- Hf2FeIr (P4/mmm), neutral Fe-on-Ir antisite, 32-atom cell: DFT (r2SCAN) density of states within about 0.4 eV of the Fermi energy 0.573 states/eV per atom, spin polarization P close to the Fermi level 12.63 %, maximum atom-resolved spin moment 1.610 μB
- Mg5AuZn2 (Fmmm, #69), neutral Mg vacancy defect (6-fold site), 32 atoms per supercell: DFT (r2SCAN) density of states within about 0.4 eV of the Fermi energy 0.303 states/eV per atom
- CoNi3Si4 (R3, #146): DFT (LDA) density of states within about 0.4 eV of the Fermi energy 0.326 states/eV per atom
- MnAl12 (Im-3, #204): vdW-DF2 density of states within about 0.4 eV of the Fermi energy 0.342 states/eV per atom
- MgAgZn (P-6m2): hybrid DFT (HSE06) density of states within about 0.4 eV of the Fermi energy 0.232 states/eV per atom
- Si5C7 (Pmm2, #25), neutral antisite Si on the C sublattice (site 6 of 7), 48 atoms per supercell: GFN1-xTB (tight binding) density of states within about 0.4 eV of the Fermi energy 0.112 states/eV per atom
- Mo2VReS8 (Cm), Sb substituting for S (site 6 of 8), 1 in 16: rVV10 density of states within about 0.4 eV of the Fermi energy 0.310 states/eV per atom
- Hf2TaAu (P4/mmm, #123), Mo atom occupying a Ta lattice site, 1 of 8 replaced: DFT-PBEsol density of states within about 0.4 eV of the Fermi energy 0.929 states/eV per atom
- Nb5S4 (I4/m, #87), Cl atom occupying a S lattice site, 1 of 12 replaced: DFT (r2SCAN) density of states within about 0.4 eV of the Fermi energy 0.477 states/eV per atom
- SrRh2As2 (P21/c, #14): DFT (LDA) density of states within about 0.4 eV of the Fermi energy 0.435 states/eV per atom
- MgScSe2 (P-3m1): DFT (r2SCAN) density of states within about 0.4 eV of the Fermi energy 0.342 states/eV per atom
- RuFeIr4 (Pmmm), neutral Fe vacancy, 36-atom cell: DFT-PBEsol density of states within about 0.4 eV of the Fermi energy 1.036 states/eV per atom, spin polarization P close to the Fermi level -2.90 %, net spin magnetic moment per cell 9.487 μB, maximum atom-resolved spin moment 2.249 μB
- Li2MnZrSe4 (P2/m, #10), neutral Mn vacancy defect, 32 atoms per supercell: DFT-PBEsol (remark: not the ground state) density of states within about 0.4 eV of the Fermi energy 0.233 states/eV per atom, spin polarization P close to the Fermi level 61.28 %, net spin magnetic moment per cell 12.88 μB, maximum atom-resolved spin moment 3.907 μB
- Y3PdAl5 (P31m), neutral Y-on-Al antisite (9-fold site), 27-atom cell: hybrid DFT (HSE06) density of states within about 0.4 eV of the Fermi energy 0.338 states/eV per atom
- Nb4MnRuIr6 (C2/m): hybrid DFT (HSE06) density of states within about 0.4 eV of the Fermi energy 0.398 states/eV per atom, spin polarization P close to the Fermi level -25.04 %, maximum atom-resolved spin moment 3.950 μB
- LiCa2RuO6 (P21/c, #14), neutral Ca vacancy defect, 40 atoms per supercell: hybrid DFT (HSE06) density of states within about 0.4 eV of the Fermi energy 0.090 states/eV per atom, spin polarization P close to the Fermi level 32.05 %, net spin magnetic moment per cell 2 μB, maximum atom-resolved spin moment 0.562 μB
- Zr2Ti3VC6 (P4/mmm, #123): r2SCAN+SOC density of states within about 0.4 eV of the Fermi energy 0.262 states/eV per atom
- TiAg3Zn12 (P4/mmm), neutral Zn vacancy (site 1 of 5), 32-atom cell: DFT-PBEsol density of states within about 0.4 eV of the Fermi energy 0.344 states/eV per atom
- MgZn5Sc3As6 (R3, #146): HISS density of states within about 0.4 eV of the Fermi energy 0.345 states/eV per atom
- GaB3N2P2 (Cm), neutral B-on-Ga antisite (3-fold site), 32-atom cell: MS-B86bl density of states within about 0.4 eV of the Fermi energy 0.114 states/eV per atom
- Ba2Ta5O9 (P4/mmm), N substituting for O (site 1 of 4), 1 in 18: DFT (r2SCAN) density of states within about 0.4 eV of the Fermi energy 0.137 states/eV per atom
- Ge10SiC (Cm), neutral Ge vacancy (site 2 of 10), 36-atom cell: MS1 (remark: doubtful: the average over energy may be far from the value at the Fermi level itself, and can even change the other way) density of states within about 0.4 eV of the Fermi energy 0.151 states/eV per atom
- Ag3ClF5 (Imm2, #44): rev-vdW-DF2 density of states within about 0.4 eV of the Fermi energy 0.665 states/eV per atom
- Ti5TaIr2 (P-4m2, #115), neutral antisite Ir on the Ti sublattice (site 1 of 2), 32 atoms per supercell: r2SCAN+rVV10 density of states within about 0.4 eV of the Fermi energy 0.992 states/eV per atom